Simulation summary

Within BLYP, the (100) surface plane of YTi₂Al₄ (I4/mmm) (film thickness 3.4 Å) is found to have a near-Fermi-level density of states (DOS, window half-width ≈ 0.2 eV) of 1.538 states/eV per atom.

Within vdW-DF, the (110) surface of IrPdSi2 (Pmc21) (9.0 Å film) is found to have a near-Fermi-level density of states (DOS, window half-width ≈ 0.2 eV) of 0.403 states/eV per atom.

The (110) surface of VRu2Ga (Fm-3m) (8.4 Å film) was studied in hybrid DFT (HSE06), where its near-Fermi-level density of states (DOS, window half-width ≈ 0.2 eV) equals 0.444 states/eV per atom.

The (11-20) surface plane of SrCaRhGa (R3m) (film thickness 10.6 Å) was studied in hybrid DFT (HSE06), where its near-Fermi-level density of states (DOS, window half-width ≈ 0.2 eV) equals 0.530 states/eV per atom.

Within r2SCAN+D3(BJ)-ATM, the (100) surface plane of Ba₆PdAg₅ (Cmmm) (film thickness 8.4 Å) is found to have a near-Fermi-level density of states (DOS, window half-width ≈ 0.2 eV) of 0.841 states/eV per atom.

Within DFT (r2SCAN), the (110) surface of BaSr2Zn (P4/mmm) (8.4 Å film) (remark: doubtful) is found to have a near-Fermi-level density of states (DOS, window half-width ≈ 0.2 eV) of 1.138 states/eV per atom.

Pt3Sn (P63/mmc) was studied in DFT (LDA), where its near-Fermi-level density of states (DOS, window half-width ≈ 0.2 eV) equals 0.597 states/eV per atom.

Within DFT (PBEsol), Zr₃Mn₃Ge₂Si (P-62m) is found to have a near-Fermi-level density of states (DOS, window half-width ≈ 0.2 eV) of 0.902 states/eV per atom, a spin polarization near the Fermi level of -15.45 %, a shear modulus (VRH average) of 78.46 GPa, a VRH Young's modulus of 184.4 GPa, a C11 of 181.1 GPa and a C12 of 34.19 GPa.